Simulation summary

formula	symmetry	system	functional	computed band gap [eV]
orthorhombic HfSiGe<sub>2</sub>O<sub>8</sub>	Pmmm, #47	-	GW (G₀W₀@PBEsol)	3.5
triclinic WSCl<sub>4</sub>	P-1, #2	pressure: 0.5 GPa	MVS	2.2
AgPtCu	P4/nmm	on the lattice of CoPtCu	HSE	0.0
tetragonal Cd<sub>2</sub>GeS<sub>4</sub>	I-4, #82	-	RS-DDH	3.0
rhombohedral K<sub>3</sub>CsSSe	R3m, #160	-	HSE	2.9
rhombohedral YAg<sub>2</sub>NaCl<sub>6</sub>	R-3, #148	-	evGW@r²SCAN	6.4
hexagonal Ga<sub>3</sub>NiSc<sub>3</sub>Ge<sub>2</sub>	P-62m, #189	-	GGA-PBEsol	0.0
Ni2In	Fd-3m	on the lattice of Cu2In	LDA	0.0
rhombohedral Sn<sub>2</sub>PbSrO<sub>6</sub>	R3, #146	uniaxial strain ε = -1.6% along [0001]	HSE	3.6
Ga3AlP2As2	R3m	-	HSE	2.0
tetragonal NbTiPb<sub>2</sub>O<sub>6</sub>	P4/mmm, #123	+2% (001) biaxial strain, out-of-plane dimension fixed	GGA-PBEsol	0.0
orthorhombic Ga<sub>4</sub>InSb<sub>5</sub>	Imm2, #44	-	HSE	0.6